Computed values

Formula & Space group & Case & Method & Remark & ΔE$_f$ [eV] \\
\hline
Y6AlSb2 & P-62m & neutral Al-on-Sb antisite, 27-atom cell, from the pure elements & r2SCAN+SOC & doubtful: it includes the strain energy of another functional's geometry & 2.04 \\